Relaxed structures from a DFT study of the reaction O-H* + ZrCp(NMe2)3 → O-Zr(C5H5)(NMe2)2* + HNMe2 (first ligand exchange) on hydroxylated monoclinic HfO2(-111), with 2.3 terminal OH and 2.3 bridging OH per nm²

They can include metastable forms and reference structures, such as a clean host or a free molecule. Learned potentials proposed many of the starting structures, and made any amorphous part.

A slab (C11H35Hf36N3O78Zr), relaxed in r2SCAN+rVV10 with the first 45 atoms held:
164
Lattice="11.8704 0 0 -4.9449 11.0328 0 0 0 30" pbc="T T F"
H 5.751 0.775 6.004
H 0.148 4.439 6
H 6.411 8.122 6.001
O 6.536 0.742 6.556
O 0.933 4.409 6.553
O 7.196 8.091 6.554
H 7.313 2.317 6.789
H 1.708 5.995 6.787
H -3.897 9.674 6.787
O 7.827 3.063 7.194
O 2.221 6.74 7.193
O -3.384 10.418 7.194
O 10.59 0.437 7.717
O 4.985 4.115 7.717
O -0.62 7.793 7.717
O 4.18 0.523 7.891
O -1.425 4.201 7.891
O 4.84 7.878 7.891
O 1.743 1.992 8.309
Hf 9.5 2.307 8.263
O 8.008 5.67 8.308
Hf 3.895 5.984 8.263
O 2.403 9.348 8.307
Hf -1.71 9.662 8.263
Hf 6.26 0.164 8.485
O 8.253 0.694 8.528
Hf 3.756 2.563 8.468
Hf 0.655 3.841 8.484
O 2.648 4.372 8.528
Hf -1.849 6.241 8.467
Hf 6.92 7.519 8.484
O -2.957 8.05 8.527
Hf 4.416 9.918 8.467
Hf 0.508 0.409 8.787
Hf 6.774 4.087 8.787
Hf 1.168 7.764 8.787
O 5.817 2.115 9.188
O 0.213 5.793 9.187
O 6.478 9.47 9.187
O -0.555 2.245 9.378
O 5.71 5.923 9.378
O 0.105 9.6 9.378
O 8.502 3.201 9.729
O 2.897 6.879 9.728
O -2.708 10.556 9.728
O 3.701 2.772 10.431
O -1.906 6.451 10.433
O 4.361 10.117 10.431
O 6.614 0.14 10.788
O 1.012 3.833 10.781
O 7.275 7.509 10.798
O 0.203 0.297 10.939
O 6.472 3.987 10.947
O 0.864 7.652 10.938
Hf 5.495 1.979 11.293
Hf -0.11 5.656 11.286
Hf 6.155 9.327 11.287
Hf -0.268 2.281 11.534
O 4.225 0.412 11.599
O -1.385 4.093 11.593
Hf 5.997 5.965 11.599
O 4.887 7.763 11.607
Hf 0.386 9.628 11.55
O 9.631 1.675 11.695
O 4.03 5.358 11.699
O -1.593 9.038 11.68
Hf -2.696 10.856 11.743
Hf 8.508 3.503 11.753
Hf 2.919 7.168 11.763
Hf 8.357 0.116 11.973
Hf 2.759 3.798 11.974
Hf -2.854 7.473 11.992
O 1.778 1.799 12.338
O 8.033 5.481 12.357
O 2.424 9.134 12.358
O 7.237 1.955 12.493
O 1.637 5.633 12.511
O -3.981 9.316 12.525
O 4.549 3 12.834
O -1.054 6.679 12.83
O 5.191 10.299 12.842
O -0.254 2.59 13.547
O 0.368 9.886 13.582
O 6.003 6.269 13.651
O 8.8 3.528 13.92
O -2.375 10.894 13.908
O 3.238 7.185 13.969
O 2.444 3.663 14.071
O -3.186 7.346 14.096
O 3.074 11.028 14.053
Hf 1.484 1.701 14.485
Hf 7.718 5.381 14.515
Hf 2.121 9.023 14.493
O 5.584 1.366 14.714
O 0.014 5.056 14.737
O 0.207 0.15 14.806
Hf 7.586 1.916 14.794
Hf 4.498 3.196 14.797
Hf 2.007 5.594 14.8
Hf -1.093 6.872 14.783
Hf -3.573 9.339 14.77
Hf 5.144 10.592 14.782
Hf -1.253 3.463 15.011
O 6.504 3.754 14.979
O 0.921 7.427 15.024
O 6.316 8.789 15.008
Hf -0.601 10.811 15.068
Hf 5.016 7.18 15.241
O -1.528 8.849 15.344
O 9.665 1.567 15.388
O 4.07 5.211 15.48
O 3.896 9.067 15.509
O 3.266 1.672 15.578
O -2.313 5.33 15.562
O 0.406 2.675 16.092
O 1.072 10.038 16.11
O 6.839 6.328 16.173
H 0.924 3.447 16.469
H 1.599 10.798 16.495
O 7.272 1.241 16.685
O 1.674 4.909 16.718
O -3.414 9.857 16.761
H -4.039 10.53 17.049
H 8.403 4.385 17.156
H 2.502 4.768 17.185
H 5.711 4.169 17.307
H 7.914 1.408 17.381
H 2.788 7.504 17.488
H -1.967 6.196 17.571
N 4.917 7.451 17.589
H -3.261 8.29 17.646
H 6.308 9.044 17.57
H 4.619 9.552 17.565
C 7.834 4.008 17.997
C 5.316 8.813 17.977
C 6.403 3.981 18.127
C 3.596 7.128 18.131
H 3.482 6.049 18.223
Zr 6.718 6.351 18.222
H -1.106 7.617 18.234
C -1.934 6.916 18.389
N -3.219 7.648 18.463
C 8.369 3.323 19.097
H 3.444 7.563 19.121
H 5.337 8.942 19.063
C 6.105 3.249 19.307
H 9.424 3.201 19.307
H -1.77 6.373 19.321
H -2.359 9.296 19.468
C -3.188 8.595 19.598
H 7.75 9.153 19.638
H 5.111 3.052 19.682
C 7.302 2.84 19.887
H 7.818 5.455 20.155
N 6.125 6.755 20.169
H -3.058 8.052 20.531
H 4.553 8.058 20.675
H 7.402 2.292 20.814
C 7.117 5.949 20.856
C 5.28 7.398 21.141
H 6.668 5.123 21.42
H 7.734 6.547 21.543
H 4.724 6.661 21.74
H 5.874 7.999 21.848

A slab (C11H35Hf36N3O78Zr), relaxed in r2SCAN+rVV10 with the first 45 atoms held:
164
Lattice="11.8704 0 0 -4.9449 11.0328 0 0 0 30" pbc="T T F"
H 5.751 0.775 6.004
H 0.148 4.439 6
H 6.411 8.122 6.001
O 6.536 0.742 6.556
O 0.933 4.409 6.553
O 7.196 8.091 6.554
H 7.313 2.317 6.789
H 1.708 5.995 6.787
H -3.897 9.674 6.787
O 7.827 3.063 7.194
O 2.221 6.74 7.193
O -3.384 10.418 7.194
O 10.59 0.437 7.717
O 4.985 4.115 7.717
O -0.62 7.793 7.717
O 4.18 0.523 7.891
O -1.425 4.201 7.891
O 4.84 7.878 7.891
O 1.743 1.992 8.309
Hf 9.5 2.307 8.263
O 8.008 5.67 8.308
Hf 3.895 5.984 8.263
O 2.403 9.348 8.307
Hf -1.71 9.662 8.263
Hf 6.26 0.164 8.485
O 8.253 0.694 8.528
Hf 3.756 2.563 8.468
Hf 0.655 3.841 8.484
O 2.648 4.372 8.528
Hf -1.849 6.241 8.467
Hf 6.92 7.519 8.484
O -2.957 8.05 8.527
Hf 4.416 9.918 8.467
Hf 0.508 0.409 8.787
Hf 6.774 4.087 8.787
Hf 1.168 7.764 8.787
O 5.817 2.115 9.188
O 0.213 5.793 9.187
O 6.478 9.47 9.187
O -0.555 2.245 9.378
O 5.71 5.923 9.378
O 0.105 9.6 9.378
O 8.502 3.201 9.729
O 2.897 6.879 9.728
O -2.708 10.556 9.728
O 3.699 2.777 10.449
O -1.903 6.434 10.428
O 4.354 10.111 10.43
O 6.604 0.16 10.803
O 1.023 3.823 10.805
O 7.27 7.504 10.774
O 0.209 0.301 10.936
O 6.465 3.971 10.939
O 0.867 7.656 10.947
Hf 5.46 1.996 11.332
Hf -0.094 5.647 11.292
Hf 6.153 9.326 11.282
Hf -0.263 2.28 11.536
Hf 5.99 5.949 11.532
O 4.218 0.406 11.619
O -1.376 4.091 11.607
O 4.881 7.773 11.622
Hf 0.39 9.64 11.584
O 9.617 1.683 11.662
Hf 8.519 3.501 11.733
O 4.02 5.361 11.69
O -1.586 9.032 11.681
Hf 2.897 7.183 11.761
Hf -2.691 10.846 11.756
Hf 8.356 0.112 11.965
Hf 2.791 3.785 12.046
Hf -2.847 7.465 11.96
O 8.03 5.471 12.329
O 1.769 1.792 12.363
O 2.422 9.165 12.365
O 7.236 1.959 12.524
O 1.635 5.628 12.52
O -3.979 9.297 12.498
O -1.059 6.675 12.827
O 5.226 10.381 12.815
O 4.545 2.961 12.923
O -0.3 2.512 13.571
O 5.972 6.204 13.554
O 0.365 9.896 13.628
O 8.828 3.533 13.889
O 3.164 7.219 13.928
O -2.43 10.856 13.925
O -3.204 7.313 14.047
O 8.052 0.002 14.068
O 2.417 3.669 14.147
Hf 1.463 1.668 14.48
Hf 7.731 5.371 14.478
Hf 2.051 9.091 14.55
Hf 7.584 1.951 14.696
O -0.015 5.061 14.714
O 6.237 8.752 14.692
Hf -3.629 9.265 14.746
Hf 1.978 5.624 14.806
Hf -1.125 6.874 14.782
Hf 5.171 10.568 14.762
O 5.635 1.377 14.884
O 6.529 3.781 14.915
O 0.235 0.086 15.032
Hf 4.508 3.201 15.019
Hf -1.258 3.479 15.019
Hf 4.986 7.144 14.988
O 0.874 7.463 15.039
Hf -0.646 10.818 15.193
O -1.594 8.861 15.335
O 9.646 1.578 15.417
O 3.225 1.622 15.497
O 4.036 5.29 15.463
O 3.928 9.036 15.545
O -2.353 5.336 15.573
O 6.673 6.408 16.05
O 0.407 2.718 16.113
O 1.194 10.178 16.164
H 7.185 7.188 16.424
H 0.893 3.497 16.483
O 7.896 8.615 16.688
O 7.54 1.624 16.835
O 1.608 5.15 16.758
H 8.484 1.524 17.019
H 3.245 9.891 16.965
H -3.191 8.475 17.225
H 2.951 3.068 17.278
H 2.4 5.102 17.3
N 5.079 2.801 17.353
H 7.008 3.711 17.406
H 5.671 4.84 17.379
H 2.396 1.146 17.507
H -1.306 8.666 17.52
N -0.972 10.763 17.494
H -3.074 10.505 17.561
H 5.389 9.814 17.749
H 9.801 0.474 17.812
C 6.003 3.881 17.776
C 2.635 0.174 17.912
Zr 6.08 0.529 17.865
C 3.781 3.126 17.985
H 0.277 9.116 18.047
N 3.287 10.068 17.971
C -0.77 9.432 18.09
H 2.172 8.294 18.202
C 4.671 10.507 18.212
H 3.926 8.061 18.252
H 3.795 4.146 18.391
C 3.108 8.731 18.552
H 3.507 2.463 18.808
H 6.059 3.983 18.866
H 2.541 0.214 19.004
H -1.102 9.41 19.133
H 4.9 10.528 19.278
H 3.099 8.783 19.641
H 7.703 2.516 19.946
C 6.983 1.719 20.056
C 5.581 1.866 20.109
H 5.045 2.795 20.077
C 7.27 0.352 20.198
C 5.004 0.594 20.234
H 3.952 0.382 20.322
C 1.108 10.676 20.27
H 3.308 10.956 20.261
H 0.998 9.61 20.401

A slab (C11H35Hf36N3O78Zr), relaxed in r2SCAN+rVV10 with the first 45 atoms held:
164
Lattice="11.8704 0 0 -4.9449 11.0328 0 0 0 30" pbc="T T F"
H 5.751 0.775 6.004
H 0.148 4.439 6
H 6.411 8.122 6.001
O 6.536 0.742 6.556
O 0.933 4.409 6.553
O 7.196 8.091 6.554
H 7.313 2.317 6.789
H 1.708 5.995 6.787
H -3.897 9.674 6.787
O 7.827 3.063 7.194
O 2.221 6.74 7.193
O -3.384 10.418 7.194
O 10.59 0.437 7.717
O 4.985 4.115 7.717
O -0.62 7.793 7.717
O 4.18 0.523 7.891
O -1.425 4.201 7.891
O 4.84 7.878 7.891
O 1.743 1.992 8.309
Hf 9.5 2.307 8.263
O 8.008 5.67 8.308
Hf 3.895 5.984 8.263
O 2.403 9.348 8.307
Hf -1.71 9.662 8.263
Hf 6.26 0.164 8.485
O 8.253 0.694 8.528
Hf 3.756 2.563 8.468
Hf 0.655 3.841 8.484
O 2.648 4.372 8.528
Hf -1.849 6.241 8.467
Hf 6.92 7.519 8.484
O -2.957 8.05 8.527
Hf 4.416 9.918 8.467
Hf 0.508 0.409 8.787
Hf 6.774 4.087 8.787
Hf 1.168 7.764 8.787
O 5.817 2.115 9.188
O 0.213 5.793 9.187
O 6.478 9.47 9.187
O -0.555 2.245 9.378
O 5.71 5.923 9.378
O 0.105 9.6 9.378
O 8.502 3.201 9.729
O 2.897 6.879 9.728
O -2.708 10.556 9.728
O 3.698 2.766 10.435
O -1.906 6.452 10.439
O 4.359 10.121 10.434
O 6.613 0.148 10.783
O 1.006 3.827 10.789
O 7.276 7.496 10.786
O 0.205 0.3 10.937
O 6.472 3.978 10.938
O 0.866 7.655 10.939
Hf 5.488 1.974 11.296
Hf -0.121 5.661 11.301
Hf 6.159 9.329 11.296
Hf -0.266 2.275 11.542
Hf 5.999 5.954 11.541
Hf 0.394 9.632 11.544
O 4.223 0.413 11.626
O -1.379 4.091 11.624
O 4.887 7.768 11.621
O 9.626 1.682 11.673
Hf 8.512 3.494 11.749
O 4.02 5.359 11.673
Hf 2.907 7.171 11.749
O -1.579 9.036 11.684
Hf -2.704 10.838 11.759
Hf 8.362 0.118 11.981
Hf 2.754 3.798 11.985
Hf -2.852 7.482 12.007
O 1.772 1.789 12.356
O 8.039 5.473 12.359
O 2.438 9.148 12.353
O 7.235 1.949 12.499
O 1.631 5.63 12.505
O -3.973 9.3 12.492
O 4.552 3.011 12.845
O 5.218 10.369 12.845
O -1.059 6.684 12.862
O -0.277 2.521 13.577
O 5.985 6.204 13.575
O 0.402 9.907 13.569
O 8.801 3.514 13.913
O 3.205 7.2 13.919
O -2.425 10.878 13.942
O 2.424 3.659 14.082
O -3.191 7.334 14.116
O 3.091 11.018 14.081
Hf 1.472 1.671 14.503
Hf 7.74 5.351 14.499
Hf 2.133 9.036 14.505
O 5.597 1.393 14.739
O 6.245 8.743 14.749
Hf 7.589 1.928 14.799
Hf 4.496 3.212 14.807
O 0 5.062 14.759
Hf 1.987 5.601 14.807
Hf -1.106 6.892 14.833
Hf 5.157 10.57 14.803
Hf -3.614 9.259 14.918
Hf -1.258 3.46 15.029
O 6.509 3.774 15.006
Hf 5.003 7.138 15.023
O 0.917 7.447 14.997
Hf -0.602 10.822 15.021
O 0.24 0.092 15.06
O 9.66 1.575 15.409
O 4.062 5.245 15.415
O -1.495 8.914 15.357
O 3.264 1.673 15.559
O -2.342 5.314 15.552
O 3.919 9.025 15.572
O 0.417 2.702 16.113
O 6.692 6.391 16.105
O 1.089 10.069 16.099
H 0.933 3.459 16.5
H 7.232 7.135 16.47
H 1.597 10.824 16.495
O 7.294 1.361 16.735
O 1.714 5.007 16.74
O -3.842 8.738 16.793
H 8.08 1.36 17.288
H 2.516 4.947 17.266
H 1.85 0.804 17.42
H -0.534 6.634 17.431
H 6.33 9.215 17.363
H -0.785 10.37 17.647
H 9.139 5.71 17.691
H 4.396 10.727 17.725
H 10.968 0.437 17.804
H 4.113 8.425 18.041
C 2.242 0.325 18.304
H -0.095 8.134 18.263
N 5.972 9.424 18.298
C 5.351 10.747 18.274
C -0.646 7.201 18.38
C -1.502 10.626 18.417
H 5.484 7.399 18.57
C 9.075 6.2 18.667
N -2.023 7.432 18.707
C 5.012 8.378 18.669
Zr -3.38 8.962 18.841
H 8.012 6.392 18.874
H -0.133 6.572 19.124
H 10.075 0.053 19.29
H 9.408 5.487 19.437
C 1.634 0.352 19.583
H 4.713 8.497 19.71
H 0.697 0.833 19.824
C -1.371 10.2 19.763
H -0.567 9.601 20.162
C -2.481 10.684 20.485
N 7.576 8.292 20.635
H 6.145 9.836 20.742
H -2.831 6.842 21.092
C 6.628 9.093 21.376
H -2.679 10.516 21.532
C 8.257 7.422 21.575
H 5.84 8.475 21.837
H 7.555 6.722 22.055
H 7.113 9.639 22.205
H -3.141 7.998 22.391

A slab (C11H35Hf36N3O78Zr), relaxed in r2SCAN+rVV10 with the first 45 atoms held:
164
Lattice="11.8704 0 0 -4.9449 11.0328 0 0 0 30" pbc="T T F"
H 5.751 0.775 6.004
H 0.148 4.439 6
H 6.411 8.122 6.001
O 6.536 0.742 6.556
O 0.933 4.409 6.553
O 7.196 8.091 6.554
H 7.313 2.317 6.789
H 1.708 5.995 6.787
H -3.897 9.674 6.787
O 7.827 3.063 7.194
O 2.221 6.74 7.193
O -3.384 10.418 7.194
O 10.59 0.437 7.717
O 4.985 4.115 7.717
O -0.62 7.793 7.717
O 4.18 0.523 7.891
O -1.425 4.201 7.891
O 4.84 7.878 7.891
O 1.743 1.992 8.309
Hf 9.5 2.307 8.263
O 8.008 5.67 8.308
Hf 3.895 5.984 8.263
O 2.403 9.348 8.307
Hf -1.71 9.662 8.263
Hf 6.26 0.164 8.485
O 8.253 0.694 8.528
Hf 3.756 2.563 8.468
Hf 0.655 3.841 8.484
O 2.648 4.372 8.528
Hf -1.849 6.241 8.467
Hf 6.92 7.519 8.484
O -2.957 8.05 8.527
Hf 4.416 9.918 8.467
Hf 0.508 0.409 8.787
Hf 6.774 4.087 8.787
Hf 1.168 7.764 8.787
O 5.817 2.116 9.188
O 0.213 5.793 9.187
O 6.478 9.47 9.187
O -0.556 2.245 9.378
O 5.71 5.923 9.378
O 0.104 9.6 9.378
O 8.502 3.201 9.728
O 2.897 6.879 9.728
O -2.708 10.556 9.728
O 3.701 2.772 10.434
O -1.909 6.438 10.433
O 4.357 10.105 10.433
O 6.613 0.149 10.781
O 1.009 3.829 10.788
O 7.269 7.499 10.8
O 0.204 0.296 10.936
O 6.472 3.986 10.948
O 0.863 7.651 10.935
Hf 5.494 1.981 11.291
Hf -0.112 5.655 11.292
Hf 6.154 9.325 11.291
Hf -0.27 2.275 11.54
Hf 0.388 9.63 11.533
O 4.222 0.416 11.601
O -1.381 4.092 11.62
Hf 5.993 5.962 11.625
O 4.89 7.763 11.639
O 9.621 1.681 11.668
Hf 8.507 3.501 11.746
O 4.025 5.356 11.699
O -1.591 9.039 11.672
Hf -2.698 10.853 11.747
Hf 2.919 7.17 11.759
Hf 8.362 0.12 11.97
Hf 2.757 3.79 11.982
Hf -2.853 7.471 11.983
O 1.771 1.794 12.345
O 2.426 9.14 12.342
O 8.037 5.473 12.367
O 7.231 1.958 12.499
O 1.639 5.634 12.507
O -3.979 9.304 12.512
O 4.558 3.001 12.849
O -1.05 6.698 12.827
O 5.223 10.355 12.837
O -0.287 2.511 13.564
O 0.382 9.915 13.557
O 5.993 6.208 13.677
O 8.785 3.517 13.917
O -2.404 10.882 13.911
O 3.207 7.206 13.964
O 3.076 11.031 14.04
O 2.42 3.646 14.071
O -3.18 7.332 14.083
Hf 1.466 1.679 14.503
Hf 7.719 5.345 14.515
Hf 2.112 9.034 14.479
O -0.013 5.054 14.672
O 5.603 1.396 14.774
Hf 7.596 1.915 14.782
Hf 4.495 3.213 14.808
Hf 1.986 5.595 14.771
Hf -1.105 6.878 14.785
Hf -3.614 9.281 14.777
Hf 5.162 10.58 14.79
O 6.261 8.737 14.862
O 0.252 0.087 14.996
Hf -1.259 3.467 15.019
O 0.898 7.435 15
Hf -0.6 10.823 15.03
O 6.514 3.76 15.079
Hf 4.945 7.196 15.261
O 9.667 1.56 15.388
O 4.031 5.222 15.404
O -1.518 8.923 15.366
O -2.323 5.332 15.541
O 3.886 9.096 15.491
O 3.26 1.663 15.562
O 0.398 2.698 16.081
O 1.068 10.05 16.089
O 6.79 6.348 16.233
H 0.903 3.477 16.463
H 7.34 7.143 16.478
H 1.611 10.791 16.476
O 7.389 1.221 16.709
O 1.587 4.941 16.687
O -3.739 8.686 16.723
H 8.241 1.13 17.145
H -2.863 8.631 17.114
H 3.715 3.633 17.253
H 2.318 4.881 17.303
H 2.673 6.74 17.398
H 4.888 9.494 17.513
H -2.403 6.262 17.631
N 4.701 7.374 17.575
H 2.886 8.481 17.571
H 6.1 2.468 17.766
H 9.514 3.832 17.764
H 6.409 8.642 17.832
C 3.269 7.506 17.891
C 5.339 8.633 18.029
C 4.3 3.731 18.152
C 5.524 3.097 18.433
H 8.175 2.965 18.53
C 8.797 3.854 18.605
N 8.009 5.057 18.574
Zr 6.021 5.621 18.561
C 8.877 6.221 18.554
H 8.299 7.147 18.642
H 3.058 7.427 18.965
H 5.182 8.8 19.096
C 3.886 4.449 19.303
H 2.98 5.029 19.41
H -2.293 6.204 19.401
H 9.405 3.787 19.521
C 5.859 3.407 19.776
H 6.744 3.084 20.301
C 4.843 4.22 20.314
N 6.266 6.703 20.33
H 4.268 7.394 20.367
H 8.131 5.895 20.892
C 5.141 7.308 21.012
H 4.812 4.614 21.317
C 7.284 6.419 21.324
H 5.386 8.318 21.372
H 7.646 7.347 21.79
H 4.84 6.723 21.897
H 6.881 5.793 22.138

A slab (C9H28Hf36N2O78Zr), relaxed in r2SCAN+rVV10 with the first 45 atoms held:
154
Lattice="11.8704 0 0 -4.9449 11.0328 0 0 0 30" pbc="T T F"
H 5.751 0.775 6.004
H 0.148 4.439 6
H 6.411 8.122 6.001
O 6.536 0.742 6.556
O 0.933 4.409 6.553
O 7.196 8.091 6.554
H 7.313 2.317 6.789
H 1.708 5.995 6.787
H -3.897 9.674 6.787
O 7.827 3.063 7.194
O 2.221 6.74 7.193
O -3.384 10.418 7.194
O 10.59 0.437 7.717
O 4.985 4.115 7.717
O -0.62 7.793 7.717
O 4.18 0.523 7.891
O -1.425 4.201 7.891
O 4.84 7.878 7.891
O 1.743 1.992 8.309
Hf 9.5 2.307 8.263
O 8.008 5.67 8.308
Hf 3.895 5.984 8.263
O 2.403 9.348 8.307
Hf -1.71 9.662 8.263
Hf 6.26 0.164 8.485
O 8.253 0.694 8.528
Hf 3.756 2.563 8.468
Hf 0.655 3.841 8.484
O 2.648 4.372 8.528
Hf -1.849 6.241 8.467
Hf 6.92 7.519 8.484
O -2.957 8.05 8.527
Hf 4.416 9.918 8.467
Hf 0.508 0.409 8.787
Hf 6.774 4.087 8.787
Hf 1.168 7.764 8.787
O 5.817 2.115 9.188
O 0.213 5.793 9.187
O 6.478 9.47 9.187
O -0.555 2.245 9.378
O 5.71 5.923 9.378
O 0.105 9.6 9.378
O 8.502 3.201 9.729
O 2.897 6.879 9.728
O -2.708 10.556 9.728
O 3.696 2.749 10.432
O -1.907 6.444 10.435
O 4.358 10.119 10.433
O 6.606 0.145 10.794
O 1.008 3.82 10.786
O 7.277 7.503 10.791
O 0.206 0.295 10.937
O 6.473 3.978 10.936
O 0.865 7.662 10.945
Hf 5.495 1.969 11.289
Hf -0.115 5.659 11.298
Hf 6.152 9.334 11.294
Hf -0.269 2.271 11.535
Hf 5.997 5.956 11.541
O 4.227 0.409 11.641
O -1.38 4.089 11.613
O 4.886 7.771 11.615
Hf 0.385 9.637 11.612
O 9.623 1.682 11.665
Hf 8.512 3.492 11.749
O 4.018 5.363 11.665
Hf 2.901 7.183 11.745
O -1.587 9.028 11.682
Hf -2.686 10.837 11.758
Hf 8.357 0.122 11.98
Hf 2.759 3.802 11.965
Hf -2.841 7.463 11.989
O 1.776 1.773 12.357
O 8.041 5.47 12.358
O 2.426 9.161 12.358
O 7.23 1.948 12.505
O 1.631 5.638 12.492
O -3.97 9.307 12.508
O 4.568 3.016 12.827
O 5.212 10.372 12.836
O -1.05 6.672 12.854
O -0.28 2.527 13.562
O 5.986 6.203 13.57
O 0.34 9.855 13.655
O 8.802 3.505 13.908
O 3.203 7.2 13.905
O 2.419 3.68 14.036
O -2.388 10.844 13.995
O -3.157 7.339 14.094
O 3.091 11.022 14.079
Hf 1.465 1.673 14.483
Hf 7.735 5.349 14.498
Hf 2.101 9.04 14.5
O 6.244 8.742 14.69
O 5.6 1.403 14.828
Hf 7.594 1.922 14.812
Hf 4.508 3.244 14.775
O -0.005 5.057 14.756
Hf 1.997 5.599 14.775
Hf -1.102 6.863 14.838
Hf -3.65 9.27 14.785
Hf 5.141 10.562 14.799
O 0.232 0.085 15.014
Hf -1.262 3.448 15.023
O 6.523 3.777 15.004
Hf 4.996 7.152 15.02
O 0.916 7.428 15.008
Hf -0.626 10.89 15.255
O 9.676 1.563 15.405
O 4.063 5.255 15.395
O 3.259 1.754 15.469
O -2.355 5.302 15.554
O -1.543 8.866 15.561
O 3.932 9.013 15.568
O 0.423 2.699 16.084
O 6.679 6.393 16.093
O 1.189 10.066 16.097
H 0.95 3.449 16.472
H 7.193 7.138 16.487
H 1.71 10.805 16.501
O 1.736 4.958 16.7
O -3.826 8.677 16.704
O 7.384 1.36 16.76
H -0.262 6.105 16.907
H 8.213 1.32 17.244
H 2.527 4.93 17.244
H 1.723 0.66 17.356
N -1.243 10.882 17.545
H 2.973 1.847 17.719
C -0.647 6.73 17.704
Zr -2.209 8.839 17.803
C 2.648 0.822 17.916
H 1.034 8.153 17.963
H 6.737 9.781 18.122
H 5.245 1.131 18.267
H -2.537 5.702 18.291
C 0.13 7.713 18.357
H 0.678 10.441 18.353
C 4.825 0.136 18.462
C -1.762 6.418 18.524
H 2.408 0.73 18.978
C 7.078 10.031 19.125
H 0.094 0.092 19.251
N -3.444 9.535 19.35
H 4.476 0.122 19.503
C -0.493 8.001 19.586
C -1.66 7.203 19.691
H 6.379 9.592 19.853
H -0.145 8.72 20.312
H -2.365 7.206 20.506
C -3.106 9.79 20.736
H -2.085 9.499 20.973
H -3.204 10.86 20.981
H -3.783 9.254 21.421

A slab (C9H28Hf36N2O78Zr), relaxed in r2SCAN+rVV10 with the first 45 atoms held:
154
Lattice="11.8704 0 0 -4.9449 11.0328 0 0 0 30" pbc="T T F"
H 5.751 0.775 6.004
H 0.148 4.439 6
H 6.411 8.122 6.001
O 6.536 0.742 6.556
O 0.933 4.409 6.553
O 7.196 8.091 6.554
H 7.313 2.317 6.789
H 1.708 5.995 6.787
H -3.897 9.674 6.787
O 7.827 3.063 7.194
O 2.221 6.74 7.193
O -3.384 10.418 7.194
O 10.59 0.437 7.717
O 4.985 4.115 7.717
O -0.62 7.793 7.717
O 4.18 0.523 7.891
O -1.425 4.201 7.891
O 4.84 7.878 7.891
O 1.743 1.992 8.309
Hf 9.5 2.307 8.263
O 8.008 5.67 8.308
Hf 3.895 5.984 8.263
O 2.403 9.348 8.307
Hf -1.71 9.662 8.263
Hf 6.26 0.164 8.485
O 8.253 0.694 8.528
Hf 3.756 2.563 8.468
Hf 0.655 3.841 8.484
O 2.648 4.372 8.528
Hf -1.849 6.241 8.467
Hf 6.92 7.519 8.484
O -2.957 8.05 8.527
Hf 4.416 9.918 8.467
Hf 0.508 0.409 8.787
Hf 6.774 4.087 8.787
Hf 1.168 7.764 8.787
O 5.817 2.115 9.188
O 0.213 5.793 9.187
O 6.478 9.47 9.187
O -0.555 2.245 9.378
O 5.71 5.923 9.378
O 0.105 9.6 9.378
O 8.502 3.201 9.729
O 2.897 6.879 9.728
O -2.708 10.556 9.728
O 3.703 2.768 10.43
O -1.907 6.439 10.43
O 4.362 10.126 10.441
O 6.619 0.146 10.793
O 1.007 3.828 10.782
O 7.271 7.516 10.793
O 0.199 0.289 10.941
O 6.471 3.983 10.949
O 0.865 7.656 10.936
Hf 5.501 1.977 11.291
Hf -0.111 5.652 11.289
Hf 6.142 9.334 11.297
Hf -0.273 2.274 11.538
Hf 0.389 9.63 11.54
O 4.223 0.413 11.598
O -1.383 4.091 11.613
Hf 6 5.964 11.598
O 4.885 7.765 11.608
O 9.626 1.674 11.692
O 4.029 5.359 11.699
O -1.599 9.04 11.673
Hf -2.695 10.854 11.74
Hf 8.505 3.508 11.762
Hf 2.919 7.176 11.758
Hf 8.365 0.114 12
Hf 2.758 3.794 11.97
Hf -2.852 7.46 11.974
O 1.771 1.791 12.329
O 8.036 5.487 12.358
O 2.429 9.148 12.355
O 7.236 1.955 12.506
O 1.641 5.635 12.493
O -3.993 9.303 12.541
O 4.545 2.991 12.834
O -1.049 6.699 12.82
O 5.204 10.298 12.892
O -0.284 2.525 13.556
O 6.001 6.268 13.635
O 0.375 9.891 13.568
O 8.789 3.533 13.928
O 3.198 7.212 13.948
O -2.386 10.885 13.898
O 2.397 3.635 14.054
O -3.156 7.358 14.079
O 3.077 11.028 14.089
Hf 1.472 1.695 14.483
Hf 2.128 9.031 14.497
O -0.017 5.057 14.632
Hf 7.697 5.406 14.567
O 5.604 1.386 14.735
Hf -3.601 9.302 14.722
Hf 7.591 1.942 14.802
Hf 4.485 3.199 14.79
Hf 1.981 5.599 14.751
Hf -1.096 6.874 14.779
O 0.253 0.106 14.904
Hf 5.139 10.588 14.859
Hf -1.264 3.479 15.002
O 6.493 3.773 15.034
O 0.894 7.445 15
Hf -0.586 10.834 15.028
O 6.29 8.789 15.092
Hf 4.968 7.133 15.223
O 4.02 5.189 15.294
O 9.66 1.581 15.405
O -1.543 8.932 15.4
O 3.89 9.044 15.547
O 3.26 1.657 15.569
O -2.303 5.344 15.577
O 0.404 2.706 16.077
O 6.855 6.441 16.107
O 1.071 10.067 16.108
H 0.903 3.478 16.462
H 1.592 10.816 16.498
O 7.308 1.363 16.744
O 1.556 5.034 16.675
O -3.625 8.981 16.829
H 6.527 10.696 17.027
H -2.687 8.926 17.053
H 8.114 1.316 17.267
H 2.215 5.058 17.371
H 5.58 4.964 17.516
N 4.748 6.91 17.509
H 4.773 10.747 17.484
H 3.843 4.979 17.653
H 2.642 7.164 17.724
Zr 6.895 7.683 17.828
H -2.338 5.867 17.896
H 3.598 8.638 17.893
C 5.816 10.632 17.855
C 4.749 5.508 17.959
C 3.586 7.575 18.112
H 10.951 0.496 18.464
N 5.99 9.416 18.606
C 8.883 6.267 18.661
H 7.332 4.691 18.816
H 4.81 5.446 19.052
C 7.705 5.653 19.128
H 3.573 7.435 19.201
H -2.064 8.233 19.165
C -2.86 7.516 19.311
H 4.276 9.851 19.776
C 5.33 9.553 19.888
C 7.096 6.53 20.064
C 7.916 7.676 20.184
H 5.338 8.62 20.45
H 5.815 10.327 20.505
H 6.185 6.342 20.614
H 7.724 8.536 20.804
